DFT results

We ran r2SCAN+rVV10 on vacancy-compensated La-doped Pca2₁ Hf0.5Zr0.5O2, La on 6.25% of cation sites and vacancies on 1.56% of O sites ((111) layer biaxially strained by -1%, one Hf15Zr15La2O63 quasirandom cell, no configurational averaging) (remark: not checked against measurements) and found that its mean static permittivity (at fixed strain) is 23.2, its static permittivity normal to the film (at fixed strain) is 24.2, its mean optical permittivity is 4.86, its static permittivity along the long axis a (at fixed strain) is 20.8, its static permittivity along b (at fixed strain) is 24.0 and its static permittivity along the polar axis c (at fixed strain) is 24.9.
When CHCO(ads) → CHC(ads) + O(ads) on the Ir(211) surface is calculated with r2SCAN+rVV10//rev-vdW-DF2 (remark: the same calculation in rev-vdW-DF2 missed its lab check), the activation barrier from the adsorbed reactant is 1.64 eV.
We ran rev-vdW-DF2 on the reaction CH2CHC* → CHCHC* + H* on Si-terminated hexagonal MoSi2(10-11) (remark: not checked against measurements) and found that its reaction energy (each species adsorbed separately) is -0.31 eV.
When CH2CH2OH(ads) on Mo(110) is calculated with rev-vdW-DF2, the net Bader charge on the adsorbate is -0.53 e, the work function change on adsorption (one adsorbate per 1.12 nm²) is -0.81 eV and the highest harmonic wavenumber of the adsorbate is 3467 cm-1.
When diffusion of the Cu self-interstitial along the metastable form of the Σ5 (310)[001] symmetric tilt grain boundary in θ-CuAl2 is calculated with DFT-r2SCAN (remark: not checked against measurements; metastable, as the host can rebuild around the defect), the segregation energy from the same defect in bulk CuAl2 (negative if bound) is -1.27 eV.
We ran DFT-r2SCAN on Si on Hf's site in a stack of orthorhombic Hf0.5Zr0.5O2 between W(001) electrodes (1.0 Å from the electrode's outer plane at interface 1, at a site bonded to 6 O, 7.5×10¹³ per cm²) (remark: one site in one model; the defect moves or rebonds away from this site; includes a wider rearrangement of the stack; only its sign was checked against measurements) and found that its shift of the electron barrier (positive if the effective work function rises) is 0.15 eV.
When a Zn_Ga center in zinc-blende GaP (q = -1, defect density 1×10²⁰ cm⁻³, without phonon-carrier scattering) is calculated with r2SCAN + T-matrix and Boltzmann transport (remark: this method missed its lab check on dopants that give free carriers), the mean phonon-defect scattering rate from the mass change alone (0.5 THz) is 3.6e-05 ns⁻¹, the mean phonon-defect scattering rate from the mass change alone (1 THz) is 0.00064 ns⁻¹, the mean phonon-defect scattering rate from the mass change alone (1.5 THz) is 0.0040 ns⁻¹, the mean phonon-defect scattering rate from the mass change alone (2 THz) is 0.019 ns⁻¹ and the mean phonon-defect scattering rate from the mass change alone (3 THz) is 0.32 ns⁻¹.
When the electron-impact fragmentation of C6F12O gas into the positive ion (CF3)2CFCO⁺ and the negative ion C2F5⁻ (parent molecule: perfluoro(2-methyl-3-pentanone)) is calculated with B2GP-PLYP-D3(BJ)//ωB97X-D3(BJ) (remark: not checked against measurements), the thermochemical threshold energy at 0 K is 9.83 eV.
We ran HSE06 (relaxed in HSE06) on F interstitial in amorphous Ga-Zn-O (Ga:Zn = 2:1) (site occupied as fluoride at defect charge -1, F bound 1.92 Å from Ga and 2.10 Å from Zn, electron chemical potential at the CBM, ½F2 reference state) (remark: a learned potential made the glass; not checked against measurements; one site in one model) and found that its formation energy (charge -1) is -3.67 eV.
When the mean spectrum of 8 random O atoms in a-In–Ga–Zn–O with cation ratio In:Ga:Zn = 3:1:2 (defect-free, melt-quenched sample 4, broadened by 1 eV, energy scale aligned to the experimental peak of ZnO) is calculated with LAK with a full core hole on r2SCAN geometries (remark: not checked against measurements; a learned potential made the glass), the peak cross-section of the O K-edge absorption (1st of 2 peaks) is 0.84 Mb and the peak cross-section of the O K-edge absorption (2nd of 2 peaks) is 0.73 Mb.
When one Ni adatom on free-standing monolayer 1H-MoS2 with two S vacancies, one per face at the closest possible separation, under 2% biaxial tensile strain (adsorption site, 79-atom periodic sheet) is calculated with HSE06+rVV10 on r2SCAN+rVV10 geometries, the highest filled level relative to the vacuum (on the atom's side) is -6.09 eV and the lowest empty level relative to the vacuum (on the atom's side) is -4.65 eV.
When an In atom (neighbours O at 2.01, 2.03, 2.05 and 2.14 Å; nearest metal Zn at 2.86 Å; 2.47 Å from the defect) at an O vacancy (charge +2; the missing O was bonded to 1 In, 1 Ga and 2 Zn; nearest metals Zn at 2.1 Å, Zn at 2.3 Å, In at 2.5 Å, Zn at 3.0 Å and Ga at 3.1 Å) in amorphous InGaZnO4 cooled from the melt at 3 K/ps is calculated with HSE06 ΔSCF on r2SCAN geometries (remark: not checked against measurements; a learned potential made the glass; includes a lasting rearrangement of the glass; without the cell's charged background, about 0.2 eV higher per unit of positive charge), the core-level In 3d binding-energy shift (relative to its element's mean in the defect-free film) is 0.39 eV.
We ran r2SCAN+rVV10 on a tetragonal P4mm KNbO3(001) ferroelectric capacitor with Au(001) electrodes under short-circuit boundary conditions (17 cation planes thick, ending in KO, fcc Au strained to fit the film, abrupt single-domain model) (remark: this method missed its lab check; a band edge is near the Fermi level in r2SCAN+rVV10, so carriers may spill into the film; includes any change in the interface's bonding) and found that its change in the electron barrier on polarization switching (pointing away from the electrode minus toward it) is 0.42 eV, its change in the electron barrier on polarization switching (pointing away from the electrode minus toward it, scaled to a thick film) is 0.51 eV and its effective screening length is 0.060 Å.
When GeCl4 on α-cristobalite SiO2(101) with 4.9 single silanols per nm² (molecularly adsorbed at 0.61 per nm²) is calculated with RPBE-D3//r2SCAN+rVV10 (remark: the same calculation in r2SCAN+rVV10 missed its lab check), the adsorption energy (negative if bound) is -0.37 eV.
When the band of the bend of SiH bonded to three Si (4 modes per cell) at the reacting site after the step Si-H* + SiMe3(NMe2) → Si-SiMe3* + HNMe2 on Si(110), with one H on each top Si atom (1.3 nm² cell) is calculated with DFT-PBEsol (remark: not checked against measurements; the product may have lower forms; rough, from few k-points), the infrared intensity (per cell, summed over both in-plane directions) is 1000 km/mol.
When a F_i center in GeSi3 (P-4m2) (ordered alloy) is calculated with DFT-r2SCAN (remark: may be far off, from a poor partition), the Bader charge of the F atom (defect charge +1) is -0.97 e and the Bader charge of the F atom (defect charge -1) is -0.86 e.